DFT results

formula; space group; theory; density of states within about 0.2 eV of the Fermi level [states/eV per atom]
Al1 B4 Cr2 V1; Pmmm; MS1; 0.362